When the reaction [C2H3O2]* + MoO2Cl2 → Cl* + [C2H3O2]MoO2Cl at a full inhibitor layer of acetic acid (bound by AcOH + OH* → C2H3O2* + H2O; 0.7 per nm²) on methyl-terminated amorphous SiO2 with residual OH (2.8 Si-CH3 and 1.4 OH per nm²), a model of SiOCH (A = 1.45 nm², P = 10 Pa) is calculated with transition-state theory on HSE06-D3(BJ)//r²SCAN+rVV10 (remark: not checked against measurements; an unconfirmed saddle; one patch of a glass that a learned potential made; the slab may have a lower form; with estimated vibrations), the log10 of the rate constant of the reaction from the adsorbed state in s⁻¹ (400 °C) is 2.4. When the reaction RuCpEt(CO)2 → Ru(C5H5)Et(CO)* + CO (RuCpEt(CO)2 = dicarbonyl(cyclopentadienyl)(ethyl)ruthenium) on β-Si3N4(0001) with 6.0 OH and 6.0 NH per nm² (1.50 nm² cell, gas at 10 Pa) is calculated with transition-state theory on ωB97M-V//r²SCAN+rVV10 (remark: r2SCAN+rVV10 missed its lab check on sticking probabilities; the slab has a lower form; with estimated vibrations), the log10 of the rate constant of the reaction from the adsorbed state in s⁻¹ (250 °C) is -6.6. When the reaction O-[C3H9Si]* + AlMe3 → O-AlMe2* + [C3H9Si]Me (AlMe3 = trimethylaluminium) at a full inhibitor layer of (dimethylamino)trimethylsilane (bound by SiMe3(NMe2) + H* → SiC3H9* + C2H7N; 2.7 per nm²) on non-crystalline Al2O3 with 7.2 surface OH groups per square nanometer (A = 1.11 nm², P = 10 Pa) is calculated with transition-state theory on ωB97M-V//r²SCAN+rVV10 (remark: not checked against measurements; one patch of a glass that a learned potential made; the slab has a lower form; with estimated vibrations), the log10 of the rate constant of the reaction from the adsorbed state in s⁻¹ (250 °C) is -1.6. When the reaction [C2H3O2]* + HfCp2Cl2 → Cl* + [C2H3O2]Hf(C5H5)2Cl* (HfCp2Cl2 = dichlorobis(cyclopentadienyl)hafnium) at a full inhibitor layer of acetic acid (bound by AcOH → C2H3O2* + ½ H2; 7.6 per nm²), less one molecule per cell, on clean Ru(0001) (A = 1.57 nm², P = 10 Pa) is calculated with transition-state theory on rev-vdW-DF2//r²SCAN+rVV10 (remark: not checked against measurements; from a constrained structure, not a true saddle; with estimated vibrations), the log10 of the rate constant of the reaction from the adsorbed state in s⁻¹ (250 °C) is -7.8. When the reaction [C6H6N]* + Ru(dmbd)(CO)3 → [C6H6N]Ru(dmbd)(CO)2* + CO (Ru(dmbd)(CO)3 = tricarbonyl(2,3-dimethylbutadiene)ruthenium) at a full inhibitor layer of aniline (bound by aniline → C6H6N* + ½ H2; 4.5 per nm²) on bare TiN(100) (1.78 nm² cell, gas at 10 Pa) is calculated with transition-state theory on optB88-vdW//r²SCAN+rVV10 (remark: not checked against measurements; from a constrained structure, not a true saddle; its electronic state is in doubt; with estimated vibrations), the log10 of the rate constant of the reaction from the adsorbed state in s⁻¹ (250 °C) is -35.2. We ran transition-state theory on HSE06-D3(BJ)//r²SCAN+rVV10 on the reaction O-H* + Hf(MeCp)2Me2 → O-Hf(MeCp)Me2* + MeCpH (Hf(MeCp)2Me2 = dimethylbis(methylcyclopentadienyl)hafnium) on hydroxylated ZrO2(-111) in the monoclinic phase, with 4.5 bridging OH/nm² (A = 1.33 nm², P = 10 Pa) (remark: r2SCAN+rVV10 missed its lab check on sticking probabilities; a lower path may exist; with estimated vibrations) and found that its log10 of the rate constant of the reaction from the adsorbed state in s⁻¹ (250 °C) is 1.9. We ran transition-state theory on rev-vdW-DF2//r²SCAN+rVV10 on the reaction O-H* + Hf(NMe2)4 → O-Hf(NMe2)3* + HNMe2 (Hf(NMe2)4 = tetrakis(dimethylamido)hafnium) at a full inhibitor layer of bis(dimethylamino)dimethylsilane (bound by SiMe2(NMe2)2 + H* → SiC4H12N* + C2H7N; 1.7 per nm²), less one molecule per cell, on non-crystalline HfO2 with 6.7 surface OH groups per square nanometer (A = 1.19 nm², P = 10 Pa) (remark: not checked against measurements; one patch of a glass that a learned potential made; other bonds change too; with estimated vibrations) and found that its log10 of the rate constant of the reaction from the adsorbed state in s⁻¹ (250 °C) is 10.4, its log10 of the reverse rate constant in s⁻¹ (250 °C) is 12.8 and its log10 of the reaction probability per collision (250 °C) is 0.0. We ran transition-state theory on HSE06-D3(BJ)//r²SCAN+rVV10 on the reaction Ru(tmm)(CO)3 → Ru(tmm)(CO)2* + CO (Ru(tmm)(CO)3 = tricarbonyl(trimethylenemethane)ruthenium) at a full inhibitor layer of aniline (bound by aniline + OH* → C6H6N* + H2O; 2.7 per nm²) on amorphous TiO2 with 4.1 OH per nm² (1.46 nm² cell, gas at 10 Pa) (remark: not checked against measurements; from a constrained structure, not a true saddle; one patch of a glass that a learned potential made; with estimated vibrations) and found that its log10 of the rate constant of the reaction from the adsorbed state in s⁻¹ (250 °C) is -5.4.